We ran r2SCAN on r2SCAN+rVV10 geometries on a surface Al atom (bonded to F and 3 N; 1.7 Å below the adsorbate-free surface's top heavy atom) beside intact adsorbed InMe3 on (0001) surface of AlN with three fluorine atoms for every four outermost aluminum atoms (coverage 1.00 per nm²) (remark: the slab has an unscreened polarization field; partly dissociated, with a bond stretched by over 18%; at best metastable, as a reacted form is lower; a bond of the surface opens) and found that its initial-state Bader charge of Al (no core hole) is 2.43 e and its final-state Bader charge of Al, including the core-hole charge is 2.78 e. When an Al atom (in C4H10AlO2; bonded to 2 O, and to 3 O of the surface) of the adsorbed product of the step O-AlMe(OiPr)* + H2O2 → O-Al(OMe)(OiPr)* + H2O (earlier: AlMe2(OiPr) monomer binds at O-H and loses Me as CH4) on hydroxylated (0001) surface of α-Al2O3 with a bridging OH density of 15.3 nm⁻² (coverage 0.73 per nm²) is calculated with r2SCAN on r2SCAN+rVV10 geometries (remark: the product may have lower forms), the initial-state Bader charge of Al (no core hole) is 2.49 e, the final-state Bader charge of Al, including the core-hole charge is 2.94 e and the Bader electrons gained by the adsorbate upon core-hole creation (overestimates the charge transfer) is 0.29.